Computed values

Formula & Space group & Functional & Lowest optical-branch frequency at the BZ center (negative for an imaginary mode) [1/cm] \\
\hline
Ba2ZrSnO6 & P4/mmm & SevenNet-l3i5 (machine-learned potential) & 79.41 \\
In2GaAlSb4 & P-4m2 & DFT (LDA) & 38.90 \\